Simulation summary

FrMnGaF<sub>6</sub> (francium manganese gallium fluoride) [Imma, #74] was studied in r2SCAN+U, where its formation energy equals -3.0 eV/atom.

Na<sub>2</sub>CeSnBr<sub>8</sub> (sodium cerium tin bromide) [P2/m, #10] was studied in r2SCAN+rVV10, where its magnetic polarization J equals 0.024 T and its degree of spin polarisation at the Fermi energy equals 59 %.